DFT results

Compound & Space group & System & Method & Remark & Result \\
\hline
SrAg$_6$F$_8$ & #148 & +1.5% [1$\bar{1}$00] uniaxial strain & PET-MAD-S 1.6 (machine-learned potential) & - & strain energy 0.076 meV atom⁻¹; uniaxial tensile stress (negative in compression) 0.095 GPa \\
Be$_4$SiC$_3$N$_8$ & #5 & - & r2SCAN & doubtful: the cell and its end members may not have kept one structure & energy of mixing ΔE$_{mix}$ (reference states: BeCN$_2$ and BeSiN$_2$, both in space group I$\bar{4}$2d) 224.3 meV atom⁻¹ \\
TlAlCl$_2$F$_4$ & #12 & at the lattice parameters of TlGaCl$_2$F$_4$ & HSE06 & - & computed direct band gap 3.153 eV \\
InGaSe2 & P21/m & - & HISS & - & electron band mass 0.37 m_0 \\